Calculations on adsorbed cyclo[C(C(C)(CH$_{2}$))CCHC(CH$_{2}$)CHCH] on the Ru(10-15) surface with rev-vdW-DF2 (remark: this method missed its lab check) yield a formation energy (against CH4(g) and H2(g)) of 7.64 eV.
With RPBE, we obtain for interstitial O at the asymmetric 35.4° grain boundary (1 -4 1)/(-11 -4 5) (Σ27) in fcc Rh (site ranked 46 of 146 from the most stable by a learned potential, 1.09 solute atoms per nm²) (remark: not checked against measurements) a segregation energy from its most stable site in bulk Rh (negative if bound) of -1.13 eV.
With r²SCAN+rVV10, we obtain for MoCl5 adsorbed on bare Mo(110) (coverage 0.89 per nm², intact) (remark: at best metastable, as a reacted form is lower in r2SCAN+rVV10) a shortest bond from adsorbate Cl to surface Mo of 2.41 Å, a shortest bond from adsorbate Mo to surface Mo of 2.58 Å and a largest change in Mo-Cl bond length on adsorption of 0.359 Å.
Calculations on the aqueous cleavage of the B-N bond of B(OH)2-NHBH2 (a cluster model of boron nitride) by HF2⁻ (1 M etchant, 3 more waters treated explicitly, associative channel) with ωB97M-V/C-PCM//B3LYP-D4 (remark: this method missed its lab check) yield a Gibbs energy of the reactant complex relative to the separated reactants (25 °C) of 16.6 kJ/mol, a Gibbs energy of the first transition state relative to the separated reactants (B-F forms, 25 °C) of 46.8 kJ/mol, a Gibbs energy of the first intermediate relative to the separated reactants (adduct, 25 °C) of 23.9 kJ/mol, a Gibbs energy of the second transition state relative to the separated reactants (H transfer, 25 °C) of 67.9 kJ/mol, a Gibbs energy of the second intermediate relative to the separated reactants (adduct, 25 °C) of 65.7 kJ/mol and a Gibbs energy of the product complex relative to the separated reactants (25 °C) of -31.1 kJ/mol.